First-principles data

Within HSE03, orthorhombic CaHf2O6Sr in Pmm2, No. 25 is found to have a calculated smallest direct gap of 5.463 eV. monoclinic Al3InMg2O8 in Cm, No. 8 ((100) plane strained biaxially by -2.4%) was studied in HSE06@PBE, where its calculated smallest direct gap equals 5.087 eV. orthorhombic CaSe6Sn2Sr in Imm2, No. 44 was studied in HSEsol, where its calculated smallest direct gap equals 0.408 eV. Within HSE06@PBE, monoclinic CaO8W2Zn in P2, No. 3 is found to have a calculated smallest direct gap of 5.138 eV. Within hybrid DFT (HSE06), GaAlN2 in Pmc21 (-1% uniaxial strain along [010]) is found to have a calculated smallest direct gap of 4.429 eV. Within DFT (LDA), monoclinic HfO7SiY2 in Cm, No. 8 (+1% uniaxial deformation along [001], cell otherwise fixed) is found to have a calculated smallest direct gap of 4.719 eV. Within DFT (PBEsol), monoclinic C2CsLuO6 in C2/c, No. 15 (under uniaxial strain of -2% in the [100] direction) is found to have a calculated smallest direct gap of 4.579 eV. Experiment gives HfO2 (phase not stated) a smallest direct gap of 5.9 eV. Within DFT (r2SCAN), cubic hafnium dioxide is found to have a calculated smallest direct gap of 4.303 eV.